Computed values

* Ag2InGaSe4 (space group I-4, #82), at 300 K: r2SCAN+rVV10 lattice thermal conductivity along the a axis within a single 100 nm grain 0.50 W m⁻¹ K⁻¹, intragranular κ_lat along the b axis (grain size 100 nm) 0.50 W m⁻¹ K⁻¹, lattice thermal conductivity κ_L of an individual 100 nm crystallite along the c axis 0.44 W m⁻¹ K⁻¹
* ordered Hg0.5Cd0.5S (space group R3m, #160): r2SCAN+rVV10 vibrational Helmholtz free energy at 50 K 27 meV/atom, vibrational Helmholtz free energy at 100 K 19 meV/atom, vibrational Helmholtz free energy at 200 K -8 meV/atom, vibrational Helmholtz free energy at 298 K -46 meV/atom, vibrational Helmholtz free energy at 600 K -204 meV/atom, vibrational Helmholtz free energy at 1000 K -474 meV/atom
* Cu3AsO4 (space group P-43m, #215): r2SCAN + spin-orbit coupling (remark: The undoped crystal's own electrons and holes change the coefficient by 10 μV/K or more up to 10²¹ per cm³ at 300 K, up to 10²¹ at 600 K and up to 10²¹ at 900 K, and the second set's often at heavier doping and lower temperature too. Those values, of which some even have their sign reversed, hang on the overlap, and on giving electrons and holes the same relaxation time. r2SCAN can close a real gap. HSE06 gives these bands a gap of 0.36 eV) Seebeck coefficient S of the undoped material at 300 K 7 μV K⁻¹, Seebeck coefficient S of the undoped material at 600 K -8 μV K⁻¹, Seebeck coefficient S of the undoped material at 900 K -24 μV K⁻¹
* KBa4Sb3O (space group I4/mcm, #140): r2SCAN + spin-orbit coupling (remark: The undoped crystal's own electrons and holes change the coefficient by 10 μV/K or more up to 10¹⁸ per cm³ at 900 K, and the second set's often at heavier doping and lower temperature too. Those values hang on the gap, and on giving electrons and holes the same relaxation time. r2SCAN usually makes a gap too narrow. HSE06 gives these bands a gap of 1.59 eV) a-axis electrical conductivity per relaxation time σ/τ of the undoped material at 600 K 0.00019 ×10¹⁸ per Ω m s, a-axis electrical conductivity per relaxation time σ/τ of the undoped material at 900 K 0.016 ×10¹⁸ per Ω m s, intrinsic c-axis conductivity per unit relaxation time (σ_c/τ) at T = 600 K 1.7e-05 ×10¹⁸ per Ω m s, intrinsic c-axis conductivity per unit relaxation time (σ_c/τ) at T = 900 K 0.0014 ×10¹⁸ per Ω m s
* Sc4Te5S (space group C2/m): r2SCAN+rVV10 mean atomic volume 28 Å^3/atom
* La6ZnGe2S14 (space group P3, #143): DFT (r2SCAN) static dielectric constant ε_0 21
* BaVN2 (space group Cmce, #64): DFT (r2SCAN) average on-site IFC (Ba) 83 N/m, average on-site IFC (V) 477 N/m, average on-site IFC (N) 211 N/m
* Ba2Cu2ZrSe5 (space group C2/m, #12): r2SCAN+rVV10 mean atomic volume 25 Å^3/atom
* bilayer Ruddlesden–Popper La3Ni2O7 (space group Cmcm, #63): r2SCAN+U total magnetic moment per atom 0.2 μB/atom
* Sc4Bi3Se (space group Cmmm, #65): DFT (r2SCAN) Drude plasma frequency in the a direction 3.1 eV, b-axis plasma energy 3.2 eV, c-axis plasma frequency 3.3 eV
* NbO (space group Pm-3m, #221): DFT (r2SCAN) average on-site IFC (Nb) 233 N/m, average on-site IFC (O) 209 N/m
* elpasolite Cs2NaSmCl6, positive charge carriers (holes): hybrid DFT (HSE06) Seebeck coefficient α for a doping density of 1e+18/cm³ at 900 K 839 μV K⁻¹, Seebeck coefficient α for a doping density of 1e+19/cm³ at 900 K 640 μV K⁻¹, Seebeck coefficient α for a doping density of 1e+20/cm³ at 900 K 442 μV K⁻¹, Seebeck coefficient α for a doping density of 1e+21/cm³ at 900 K 245 μV K⁻¹